First-principles data

r2SCAN gives hexagonal NiUSb (P63/mmc, no. 194) a magnetization M of 0.99 μB/atom. HSE06 predicts that TiWInC (P63mc) has a formation energy from the elements of -0.40 eV per atom.